DFT results

1. tetragonal ZnPd2Ag (space group P4/mmm, tetragonal), initial structure: P4/mmm: LDA (remark: doubtful) mean Fermi velocity 9.469 10⁵ m/s
2. tetragonal neptunium (space group P4/nmm, tetragonal), +3% biaxial strain in (001), no Poisson relaxation: revTPSS (remark: doubtful) mean Fermi velocity 1.804 10⁵ m/s
3. hcp cadmium metal, at 4.5 GPa: optB88-vdW (remark: doubtful) mean Fermi velocity 11.94 10⁵ m/s
4. FePt2Ni (space group P4/mmm), +1% uniaxial strain along [100], other dimensions held: GGA-PBEsol (remark: doubtful) mean Fermi velocity 3.098 10⁵ m/s